We ran r2SCAN meta-GGA on the Lomer edge dislocation in GaP [F-43m] (Burgers vector 1/2⟨110⟩, line along ⟨110⟩, glide plane (001), core structure: 5/7 ring, dipole array with cores 19 Å apart) (remark: not checked against measurements; the crystal between the cell's cores is strongly sheared) and found that its smallest Ga-P bond distance at the Ga core is 2.27 Å, its largest Ga–P bond distance at the Ga core is 2.62 Å and its Ga-Ga bond length at the Ga core is 2.42 Å.